Computed values

Sr2PdH4 in I4/mmm, in the Ca2PdH4 lattice | GGA-PBEsol | modulus of rigidity (Hill average): 36.61 GPa | Hill-averaged Young's modulus: 96.19 GPa | c11: 135.0 GPa | c12: 67.71 GPa | c13: 62.54 GPa
ordered Mg0.75Zn0.25O in Cmmm | HSE | modulus of rigidity (Hill average): 113.5 GPa | Hill-averaged Young's modulus: 279.2 GPa | Poisson's ratio (Voigt–Reuss–Hill average): 0.230 | longitudinal acoustic velocity (polycrystalline average): 8.509 km/s | isotropic aggregate V_S: 5.040 km/s | θ_D from the mean sound velocity: 787.6 K
Al3B4N5As2 in Imm2 | PET-OMAD-S (machine-learned potential) | modulus of rigidity (Hill average): 116.1 GPa | Hill-averaged Young's modulus: 291.4 GPa | Poisson's ratio (Voigt–Reuss–Hill average): 0.255 | longitudinal acoustic velocity (polycrystalline average): 9.222 km/s | isotropic aggregate V_S: 5.287 km/s | θ_D from the mean sound velocity: 816.4 K
Hf2Rh2GaAl in P-6m2 | MACE-MPA-0 (machine-learned potential) | modulus of rigidity (Hill average): 38.05 GPa | Hill-averaged Young's modulus: 105.5 GPa | c11: 269.5 GPa | c12: 172.8 GPa | c13: 101.5 GPa | c33: 173.8 GPa
CaZrPI in R3m | MACE-MPA-0 (machine-learned potential) | modulus of rigidity (Hill average): 25.00 GPa | Hill-averaged Young's modulus: 62.80 GPa | c11: 79.97 GPa | c12: 16.40 GPa | c13: 29.28 GPa | c33: 76.67 GPa
Mn5HgSe3Te3 in P3m1 | SevenNet-l3i5 (machine-learned potential) | modulus of rigidity (Hill average): 9.53 GPa | Hill-averaged Young's modulus: 26.42 GPa | c11: 49.81 GPa | c12: 33.15 GPa | c13: 30.24 GPa | c33: 60.61 GPa
HfIr5Cd4 in P4/mmm | PET-OMat-S (machine-learned potential) | modulus of rigidity (Hill average): 44.94 GPa | Hill-averaged Young's modulus: 123.7 GPa | c11: 190.8 GPa | c12: 175.3 GPa | c13: 145.7 GPa | c33: 188.1 GPa
Fe2OsB3 in R32 | PET-OMat-S (machine-learned potential) | modulus of rigidity (Hill average): 158.6 GPa | Hill-averaged Young's modulus: 403.8 GPa | c11: 451.6 GPa | c12: 184.5 GPa | c13: 209.4 GPa | c33: 587.2 GPa
Cs2GeBr4 in I4/mmm | WC | modulus of rigidity (Hill average): 7.22 GPa | Hill-averaged Young's modulus: 19.25 GPa | c11: 46.29 GPa | c12: 5.96 GPa | c13: 8.57 GPa
PtCu3Al3 in R3m | SevenNet-l3i5 (machine-learned potential) | modulus of rigidity (Hill average): 43.00 GPa | Hill-averaged Young's modulus: 116.6 GPa | c11: 191.9 GPa | c12: 116.1 GPa | c13: 91.98 GPa | c33: 223.8 GPa
CsRbNa4As2 in Pmm2 | MACE-MPA-0 (machine-learned potential) | modulus of rigidity (Hill average): 7.61 GPa | Hill-averaged Young's modulus: 19.49 GPa | Poisson's ratio (Voigt–Reuss–Hill average): 0.281 | longitudinal acoustic velocity (polycrystalline average): 2.942 km/s | isotropic aggregate V_S: 1.623 km/s | θ_D from the mean sound velocity: 167.7 K
Ca3Ag2AsP3 in Cm | PET-OMAD-S (machine-learned potential) | modulus of rigidity (Hill average): 29.05 GPa | Hill-averaged Young's modulus: 74.93 GPa | Poisson's ratio (Voigt–Reuss–Hill average): 0.290 | longitudinal acoustic velocity (polycrystalline average): 4.691 km/s | isotropic aggregate V_S: 2.552 km/s | θ_D from the mean sound velocity: 308.0 K
Y4Ni4Ga in C2/m | SevenNet-0 (machine-learned potential) | modulus of rigidity (Hill average): 14.65 GPa | Hill-averaged Young's modulus: 41.54 GPa | Poisson's ratio (Voigt–Reuss–Hill average): 0.418 | longitudinal acoustic velocity (polycrystalline average): 4.070 km/s | isotropic aggregate V_S: 1.529 km/s | θ_D from the mean sound velocity: 192.1 K
Sc6GaSi in P-6m2 | PET-OMAD-S (machine-learned potential) | modulus of rigidity (Hill average): 41.78 GPa | Hill-averaged Young's modulus: 104.0 GPa | c11: 115.2 GPa | c12: 42.44 GPa | c13: 44.57 GPa | c33: 117.7 GPa
ZnHfN2 in P3m1 | PET-OMAD-S+D3(BJ) (machine-learned potential) | modulus of rigidity (Hill average): 80.65 GPa | Hill-averaged Young's modulus: 214.1 GPa | c11: 383.4 GPa | c12: 142.5 GPa | c13: 107.3 GPa | c33: 383.2 GPa
HfNb2N in P4/nmm | HSE | modulus of rigidity (Hill average): 67.93 GPa | Hill-averaged Young's modulus: 184.1 GPa | c11: 301.6 GPa | c12: 157.8 GPa | c13: 161.3 GPa | c33: 344.8 GPa
Co2AlIn in P-3m1 | MACE-MPA-0 (machine-learned potential) | modulus of rigidity (Hill average): 71.47 GPa | Hill-averaged Young's modulus: 185.0 GPa | c11: 269.8 GPa | c12: 102.8 GPa | c13: 87.31 GPa | c33: 257.8 GPa
Ir2Pt3Ni2 in R3m | MACE-MPA-0 (machine-learned potential) | modulus of rigidity (Hill average): 101.1 GPa | Hill-averaged Young's modulus: 269.6 GPa | c11: 455.8 GPa | c12: 209.8 GPa | c13: 175.7 GPa | c33: 395.1 GPa
Sc2CF2 in P-3m1 | vdW-DF-cx | modulus of rigidity (Hill average): 50.61 GPa | Hill-averaged Young's modulus: 118.9 GPa | c11: 257.6 GPa | c12: 64.74 GPa | c13: 32.89 GPa
LiInGeS4 in I-4 | PET-OMAD-S+D3(BJ) (machine-learned potential) | modulus of rigidity (Hill average): 14.74 GPa | Hill-averaged Young's modulus: 38.47 GPa | c11: 47.72 GPa | c12: 16.32 GPa | c13: 32.25 GPa | c33: 45.86 GPa
ordered Fe5Sn0.5Si0.5 in C2/m | SevenNet-l3i5 (machine-learned potential) | modulus of rigidity (Hill average): 36.73 GPa | Hill-averaged Young's modulus: 100.6 GPa | Poisson's ratio (Voigt–Reuss–Hill average): 0.369 | longitudinal acoustic velocity (polycrystalline average): 4.704 km/s | isotropic aggregate V_S: 2.143 km/s | θ_D from the mean sound velocity: 312.4 K
LaGaB2O6 in R-3, in the YGaB2O6 lattice | GGA-PBEsol | modulus of rigidity (Hill average): 53.35 GPa | Hill-averaged Young's modulus: 147.7 GPa | c11: 380.5 GPa | c12: 196.4 GPa | c13: 170.6 GPa
Y4ScP5 in I4/m | PET-OMat-S (machine-learned potential) | modulus of rigidity (Hill average): 56.19 GPa | Hill-averaged Young's modulus: 137.9 GPa | c11: 180.2 GPa | c12: 43.83 GPa | c13: 29.45 GPa | c33: 193.1 GPa
MnTiSb2 in P-3m1, on the lattice of MnHfSb2 | PET-OMat-S (machine-learned potential) | modulus of rigidity (Hill average): 39.10 GPa | Hill-averaged Young's modulus: 90.61 GPa | c11: 87.08 GPa | c12: 23.74 GPa | c13: 26.81 GPa | c33: 70.59 GPa
Ti3AlN2 MAX phase | SevenNet-l3i5 (machine-learned potential) | modulus of rigidity (Hill average): 97.66 GPa | Hill-averaged Young's modulus: 250.9 GPa | c11: 334.5 GPa | c12: 139.5 GPa | c13: 112.9 GPa | c33: 346.4 GPa
Li2Ga2O3Te in C2 | GGA-PBEsol | modulus of rigidity (Hill average): 13.46 GPa | Hill-averaged Young's modulus: 37.27 GPa | Poisson's ratio (Voigt–Reuss–Hill average): 0.385 | longitudinal acoustic velocity (polycrystalline average): 4.243 km/s | isotropic aggregate V_S: 1.837 km/s
RbErS2 in P63/mmc | PET-OMat-S (machine-learned potential) | modulus of rigidity (Hill average): 26.54 GPa | Hill-averaged Young's modulus: 65.94 GPa | c11: 83.24 GPa | c12: 25.93 GPa | c13: 22.03 GPa | c33: 78.14 GPa
Fe2Pt2PdNi2 in C2/m | PET-OMat-S (machine-learned potential) | modulus of rigidity (Hill average): 96.80 GPa | Hill-averaged Young's modulus: 210.5 GPa | Poisson's ratio (Voigt–Reuss–Hill average): 0.087 | longitudinal acoustic velocity (polycrystalline average): 3.988 km/s | isotropic aggregate V_S: 2.681 km/s | θ_D from the mean sound velocity: 372.8 K
Ga2AlB2N5 in R3m | PET-MAD-S 1.6 (machine-learned potential) | modulus of rigidity (Hill average): 113.4 GPa | Hill-averaged Young's modulus: 294.1 GPa | c11: 359.6 GPa | c12: 217.0 GPa | c13: 97.18 GPa | c33: 644.3 GPa
Cu2CrSiSe4 in Pmn21 | MACE-MPA-0 (machine-learned potential) | modulus of rigidity (Hill average): 13.30 GPa | Hill-averaged Young's modulus: 37.15 GPa | Poisson's ratio (Voigt–Reuss–Hill average): 0.396 | longitudinal acoustic velocity (polycrystalline average): 3.978 km/s | isotropic aggregate V_S: 1.650 km/s | θ_D from the mean sound velocity: 197.7 K
Ta2NbSe4 in Pm | PET-MAD-S 1.6 (machine-learned potential) | modulus of rigidity (Hill average): 47.94 GPa | Hill-averaged Young's modulus: 118.4 GPa | Poisson's ratio (Voigt–Reuss–Hill average): 0.235 | longitudinal acoustic velocity (polycrystalline average): 4.061 km/s | isotropic aggregate V_S: 2.390 km/s | θ_D from the mean sound velocity: 282.4 K
LiCu3 in Pm-3m | PET-MAD-S 1.6 (machine-learned potential) | modulus of rigidity (Hill average): 38.07 GPa | Hill-averaged Young's modulus: 101.3 GPa | c11: 122.3 GPa | c12: 88.24 GPa | c44: 64.70 GPa | Poisson's ratio (Voigt–Reuss–Hill average): 0.331